First-principles data

Task: estimate the HSE06 on r²SCAN geometries result for an H atom (neighbours Ga at 1.59 Å (which has 4 O); nearest O at 2.83 and 2.85 Å) at an O vacancy holding one H (charge 0; as H on metal; the missing O was bonded to 2 Ga and 1 Zn; nearest metals Ga at 1.8 Å, Ga at 2.0 Å, Zn at 2.3 Å, In at 3.4 Å and In at 3.9 Å) in low-density a-InGaZnO4 model with ρ = 5.24 g·cm⁻³ (remark: a learned potential made the glass; it may ionize in a larger cell; this form is never the stable one in HSE06).
Answer: s-projected atomic spin population (PAW sphere) 0.015 electrons